Sr2Ir2GaGe in P4mm, Zn substituting for Ge, 1 in 4
functional: DFT (LDA)
remark: doubtful: it includes the strain energy of another functional's geometry
substitution energy: 1.31 eV

Y<sub>3</sub>ScO<sub>6</sub> in R-3
functional: ωB97X
theoretical widest gap near the Fermi level: 11.10 eV
theoretical gap between filled and empty levels: 11.10 eV